Crystal; Case; Method; Surface energy per unit area [J m-2]
AlN; (10-10) face, 16.2 Å film; MEAM (force field); 1.61